Simulation summary

[r2SCAN+D3(BJ)-ATM] Zn4CdS2Se3 (space group Imm2), (100) surface plane, 7.9 Å slab: E_vac − E_CBM = 3.7 eV
[SCAN] SnPb3MgS5 (space group R3m), (11-20) surface plane, 6.1 Å slab: E_vac − E_CBM = 4.0 eV
[HSE06] Tl2S2Te (space group Cmc21), (110) surface plane, 11.9 Å slab: E_vac − E_CBM = 3.1 eV
[sX-LDA] Mg2Si (space group P4/nmm), (100) surface, 4.1 Å film (remark: doubtful): E_vac − E_CBM = 3.2 eV
[PBEsol] LaRbSe2 (space group R-3m), (11-20) surface plane, 8.8 Å slab: E_vac − E_CBM = 2.2 eV
[HSE06] CdFrI3 (space group C2/m), (110) surface plane, 17.4 Å slab: E_vac − E_CBM = 2.8 eV
[HSE06] Ti2VO6 (space group Pnnm), (100) surface, 7.0 Å film: E_vac − E_CBM = 4.7 eV
[LDA] Al2AsSb (space group Pmc21), (010) surface plane, 7.2 Å slab: E_vac − E_CBM = 4.2 eV
[HISS] HfIn2SiO7 (space group Cm), (010) surface plane, 4.4 Å slab: E_vac − E_CBM = 3.3 eV
[LDA] Ge3S2I2 (space group C2/m), 2D form, number of layers: 2: E_vac − E_CBM = 4.3 eV
[r2SCAN] AlInBP3 (space group P3m1), (11-20) surface plane, 3.7 Å slab: E_vac − E_CBM = 4.0 eV
[PBEsol] PdCs2H4 (space group P42/mnm), (100) surface plane, 6.1 Å slab: E_vac − E_CBM = 1.1 eV
[HSE06] La2S3 (space group C2/m), (010) surface plane, 12.6 Å slab: E_vac − E_CBM = 2.4 eV
[r2SCAN] ScKSe2 (space group R3m), (11-20) surface plane, 5.9 Å slab: E_vac − E_CBM = 2.9 eV
[r2SCAN+rVV10] Cd3O2S (space group Cc), (010) surface plane, 17.0 Å slab: E_vac − E_CBM = 5.3 eV
[rMS-RPBEl] GaIn2As3 (space group Cmc21), (100) surface plane, 8.2 Å slab: E_vac − E_CBM = 3.7 eV
[r2SCAN] TiZr2HfS8, neutral sulfur vacancy (site 8 of 8) in a sheet, supercell size: 36 atoms (remark: doubtful): E_vac − E_CBM = 5.2 eV
[PBEsol] Ta2BaO6 (space group P-31m), (11-20) surface plane, 10.7 Å slab: E_vac − E_CBM = 3.1 eV
[WC] BiCuBaTe3 (space group P21/m), (010) surface plane, 4.4 Å slab: E_vac − E_CBM = 3.0 eV
[PBEsol] MnPdO4, Cl substituting for O (next to 2 Mn and 1 Pd) in a sheet, 1 in 24 (remark: not the ground state; doubtful): E_vac − E_CBM = 6.5 eV
[HSE06] RhKRb2F6 (space group Fm-3m), (110) surface plane, 6.3 Å slab: E_vac − E_CBM = 1.4 eV
[r2SCAN+D3(BJ)] TiZrS4 (space group P2/m), 2D form, number of layers: 2: E_vac − E_CBM = 5.7 eV
[r2SCAN+D3(BJ)] Zn2MgO3 (space group P-3m1), (11-20) surface plane, 6.0 Å slab: E_vac − E_CBM = 3.9 eV
[PBEsol] AlGeO3 (space group P-31m), (10-10) surface plane, 4.2 Å slab: E_vac − E_CBM = 3.8 eV
[r2SCAN] FrCdP (space group P4/nmm), (100) surface, 11.2 Å film: E_vac − E_CBM = 2.5 eV
[HISS+SOC] HfSSe, neutral Se-on-Hf antisite (next to 2 S and 4 Se) in a sheet, 36-atom cell: E_vac − E_CBM = 4.8 eV
[EV93] AsSeCl (space group C2/m), 2D form, number of layers: 3: E_vac − E_CBM = 4.3 eV
[r2SCAN] Nb2CuO6, slab model of the (100) surface, ~11 Å thick, indexed on the ordered crystal's axes, outermost O replaced by S (remark: doubtful): E_vac − E_CBM = 6.0 eV
[PBEsol] Sn2Pb2MgS5 (space group R3m), (11-20) surface plane, 8.0 Å slab: E_vac − E_CBM = 3.3 eV
[HISS] CuCdAlS3 (space group Cm), (010) surface, 3.8 Å film: E_vac − E_CBM = 3.1 eV
[PBEsol] Bi3AsS3 (space group P21/m), (010) surface, 4.1 Å film: E_vac − E_CBM = 4.2 eV
[r2SCAN] CaZrO3, (010) film, about 10 Å thick (on the ordered crystal's own axes): E_vac − E_CBM = 1.0 eV